DFT results

Formula; Theory; Remark; Result
Al0.75Ga0.25As/In0.125Ga0.875As on GaAs(001); HSE06 + SOC; -; "conduction-band offset (In0.125Ga0.875As minus Al0.75Ga0.25As) -0.386 eV; valence-band offset (Al0.75Ga0.25As minus In0.125Ga0.875As) -0.485 eV; calculated energy gap of Al0.75Ga0.25As 1.961 eV; calculated energy gap of In0.125Ga0.875As 1.089 eV"
Mg2Er contact to 3C-SiC (100); r²SCAN with HSE06 band edges; "this method failed its lab check; 4f levels left out"; "ΦBn 0.17 eV; ΦBp 2.05 eV"
VH2 contact to InGaP2 (001); DFT (r2SCAN); -; interfacial energy σ 0.77 J/m2
tetragonal VNi3 (001)/orthorhombic Ti9Se2 (010) stack; r²SCAN+rVV10; -; "work of separation per unit area 3.71 J/m2; shortest interatomic distance across the interface 2.42 angstrom; contact potential Vc 0.58 eV"